Computed values

Within RPBE + transition-state theory with r2SCAN vibrations, MoSi2 in I4/mmm, #139 (stoichiometric compound) (remark: the same calculation in r2SCAN missed its lab check on diffusion in compounds; may not be converged with the cell's size; a lower path may exist) is found to have an in-plane (basal) diffusion activation energy Q of Si at 300 °C (net atomic transport, not tracer) of 2.64 eV, a log10 of the mass-transport (not tracer) diffusion coefficient of Si in cm²/s at 100 °C in the basal plane of -36.6, a log10 of the mass-transport (not tracer) diffusion coefficient of Si in cm²/s at 300 °C in the basal plane of -24.1 and a log10 of the mass-transport (not tracer) diffusion coefficient of Si in cm²/s at 400 °C in the basal plane of -20.7.